Calculated properties

[r2SCAN] P42/nmc tetragonal ZrO2, Ga on 6.25% of cation sites, compensating O vacancies on 1.56% of O sites, +1% biaxial strain relative to the polar phase's (001) plane, lowest-energy orientation for this phase, one Zr30Ga2O63 SQS cell (remark: the same calculation in r2SCAN+rVV10 missed its lab check; the tetragonal cell has distorted in this method): relative energy (polar Pca2_1 film = 0) = -21.5 meV per formula unit
[HSE06 on r²SCAN+rVV10 geometries] P42/nmc tetragonal ZrO2, Er on 6.25% of cation sites, compensating O vacancies on 1.56% of O sites, 0% biaxial strain relative to the polar phase's (001) plane, lowest-energy orientation for this phase, one Zr30Er2O63 SQS cell (remark: the same calculation in r2SCAN+rVV10 missed its lab check): relative energy (polar Pca2_1 film = 0) = 15.2 meV per formula unit